H at an interstitial site in low-density amorphous InGaZnO4, ρ = 5.24 g cm⁻³, sample #7, 168 atoms by DFT-r2SCAN (remark: a learned potential made the glass; not checked against measurements; the RPA puts such levels lower in energy) -> transition level below conduction band (+1/-1, between each charge's most stable site, counting only the hydride at -1) -0.91 eV, transition level below conduction band (+1/-1, between each charge's most stable site) -0.35 eV